DFT results

Task: estimate the r2SCAN+DMFT at 600 K with a fixed double counting, paramagnetic result for Al9Co3Nd2 (space group Cmcm) (remark: 4f levels left out; 4f moments left out).
Answer: paramagnetic DMFT band gap 0.0 eV, DMFT mass enhancement 1.15, maximum instantaneous local moment along a single axis (DMFT) 1.34 Bohr magnetons and DMFT long-time local moment along one axis in the paramagnetic state, maximum over sites 0.11 Bohr magnetons

Q: What does DFT (r2SCAN) give for a (103)-oriented AlFeMn surface (space group P4/nmm)?
A: The surface formation energy is 1.8 J/m^2.

Q: What does r2SCAN+U give for TiAlFeO5 (space group C2/m)?
A: The shear modulus G is 82 GPa and the Young's modulus E is 214 GPa.

Task: estimate the r2SCAN+rVV10 result for a (001)-oriented Sn4RuMg surface (space group I4/mcm).
Answer: surface formation energy 0.9 J/m^2

Task: estimate the DFT (r2SCAN) result for V8Ga (space group R-3).
Answer: E_f -0.1 eV atom⁻¹

Task: estimate the r2SCAN+DMFT at 600 K with a fixed double counting result for Pd2Ca2Ge (space group Fdd2).
Answer: share of the density of states projected onto magnetic ions at the poorer gap edge in dynamical mean-field theory (0 if there is no gap or a wide band sets it) 0.00 %

Task: estimate the DFT (r2SCAN) result for CrAlMgS4 (space group Imma).
Answer: highest magnetic moment on any atom 2.78 Bohr magnetons, magnetic polarization J 0.00 T and FM stabilisation energy against the most favourable competing order -7 meV per magnetic atom

Q: What does r2SCAN+U give for FeCuO3 (space group R-3)?
A: The ρ is 5.70 g/cm^3 and the decomposition energy (negative if stable) is 32 meV per atom.